crystal  system  functional  remark  result
β-Si₃N₄(0001) functionalized with NH₂ at 6.0/nm² and NH at 6.0/nm²  band of the scissor of NH2 bonded to Si (4 modes per cell) at the reacting site before the step N-H* + Hf(MeCp)2Me(OMe) → N-Hf(MeCp)2(OMe)* + CH4, cell covering 1.5 square nanometres  PBEsol  such values missed their lab check in r2SCAN+rVV10  harmonic wavenumber (intensity-weighted mean) 1442 cm-1
amorphous InGaZnO_x (In/Ga/Zn molar ratio 1/3/2)  Zn atom (neighbours O at 1.87, 1.96, 2.05 and 2.08 Å; nearest metal Ga at 2.79 Å; 2.65 Å from the defect) at interstitial H (charge +1; as a hydroxyl; nearest metals Ga at 2.5 Å, Zn at 2.6 Å, Zn at 2.6 Å, Zn at 2.7 Å and Zn at 2.7 Å)  r²SCAN  not checked against measurements; a learned potential made the glass; without the cell's charged background, about 0.2 eV higher per unit of positive charge; with the core hole its sign may differ  initial-state Zn 1s binding-energy shift (relative to its element's mean in the defect-free film) 0.35 eV; initial-state Zn 1s binding-energy shift (relative to the same atom without the defect) 0.56 eV
gaseous Zn(NHtBu)  name: (tert-butylamido)zinc  CCSD(T)//ωB97X-D3(BJ)  not checked against measurements  vertical electron affinity 1.17 eV; adiabatic electron affinity 1.32 eV; anion vertical detachment energy 1.60 eV
reaction MoF₂Cl₃(g) → MoFCl₃(g) + F(g)  -  ωB97M-V//ωB97X-D3(BJ)  not checked against measurements  bond dissociation energy at 0 K 3.41 eV
surface reaction HCOOH(ads) + F(ads) → HCOO(ads) + HF(ads) on Mo(111)  -  RPBE//rev-vdW-DF2  not checked against measurements  reaction energy (each species adsorbed separately) 0.47 eV
CH₃OH* → CH₃* + OH* on Ru/Si-terminated RuSi(110) with the CsCl structure  -  harmonic transition-state theory on rev-vdW-DF2  this method missed its lab check on barriers  log10 of the forward rate constant in s⁻¹ (200 °C) -0.1; log10 of the forward rate constant in s⁻¹ (300 °C) 2.5; log10 of the forward rate constant in s⁻¹ (400 °C) 4.3; log10 of the backward rate constant in s⁻¹ (300 °C, per site at unit coverages) -2.1; log10 of the reaction probability per collision from the gas (300 °C) -8.9
aqueous cleavage of the Si-N bond of Si(NH2)2(OH)-NHSiH3 (a cluster model of silicon nitride) by H2O2 (keeping its O-O bond)  explicit solvation by 3 further H2O, 1 mol dm⁻³ etchant, associative mechanism as an alternative to the lowest route found  r²SCAN-D4/SMD//B3LYP-D4  this method missed its lab check; ωB97M-V's Si-N barriers are far below those from measured etch rates  Gibbs energy barrier at 25 °C (largest rise from the reactants or any minimum reached first) 46.2 kJ/mol
aqueous conversion of [Cd(OH)3(H2O)]⁻ (distorted tetrahedral, singlet) to [Cd(OH)3]⁻ (trigonal planar, singlet)  balancing H2O in the liquid state  ωB97M-V/SMD//B3LYP-D4 with no outer waters  not checked against measurements  standard Gibbs energy change at 25 °C 2.3 kJ/mol
the gas-phase dissociative ionization e⁻ + WF3Cl2 → WF2Cl2 + F⁺ + 2 e⁻  -  ωB97M-V//ωB97X-D3(BJ)  not checked against measurements  thermochemical threshold energy at 0 K 22.19 eV
Si(100)-(2×1), with one H on each dimer atom, carrying the product of Mo(CO)6 → Mo(CO)5* + CO  reaction Mo(CO)5* + H2 → Mo(CO)4(H2)* + CO, cell footprint 1.18 nm²  r²SCAN+rVV10  -  length of the new Mo-H bond in the product 1.97 Å
Hf₀.₅Zr₀.₅O₂ + 12.5 at.% Sc + 12.5 at.% Nb (cation basis), orthorhombic Pbca, antipolar  fully relaxed, single Hf₁₂Zr₁₂Sc₄Nb₄O₆₄ SQS  LDA  not checked against measurements  shortest edge of the pseudocubic cell 4.936 Å; middle edge of the pseudocubic cell 4.994 Å; longest edge of the pseudocubic cell 5.167 Å
gas-phase dissociative ionization e⁻ + RuMe → Ru + CH3⁺ + 2 e⁻  -  ωB97M-V//ωB97X-D3(BJ)  not checked against measurements; an atom's spin-orbit lowering may be too small  thermochemical threshold energy at 0 K 12.08 eV